Computed values

Formula & Space group & Case & Theory & Total magnetic moment per atom [μB/atom] \\
\hline
BaVCl$_{6}$ & R$\bar{3}$ & magnetic ordering: 120° spiral & PBEsol & 0.00 \\